GGA-PBE gives the (11-20) facet of In2NP (P3m1) (t_film = 3.9 Å) an E_vac − E_CBM of 3.82 eV.
RPBE predicts that the (100) facet of YSc2InN4 (I-4m2) (t_film = 9.3 Å) has an E_vac − E_CBM of 2.21 eV.